Computed values

When H₂Se adsorbed on the α-cristobalite SiO₂ (101) surface (4.9 single silanols nm⁻²) (molecular adsorption, coverage 0.61 nm⁻²) is calculated with r2SCAN+rVV10, the deformation energy of the substrate is 0.07 eV, the adsorbate preparation energy is 0.00 eV, the interaction energy (E_int) of the distorted fragments, adsorbate and surface is -0.47 eV, the non-local dispersion part of the adsorption energy is -0.13 eV, the ΔZPVE upon adsorption is 0.05 eV and the highest harmonic ν̃ of the adsorbate is 2410 cm-1.